Crystal  System  Theory  Result
gaseous Zr(C5H5)2(CH6B)Cl (CH6B has SMILES [BH3-]C)  from the crystal with space group P21/c, 8 formula units per primitive cell  rev-vdW-DF2  dipole moment 4.63 D; mean Zr-Cl bond length 2.461 Å; mean Zr-C bond length 2.527 Å; mean Zr-B bond length 2.553 Å
Al–ligand bond scission on Al-terminated Ni2Al3(10-11) (Al(CH3CH(CH2)CH3)(CH2CHCH2)* → Al(CH2CHCH2)* + CH3CH(CH2)CH3*)  -  RPBE//rev-vdW-DF2  activation barrier relative to the adsorbed reactant 0.82 eV